DFT results

Crystal  Symmetry  Case  Theory  Calculated energy band gap [eV]
PZT 50/50 (Pb2ZrTiO6)  Amm2, orthorhombic  (001) in-plane biaxial strain of -2.25%  PBE+U  2.26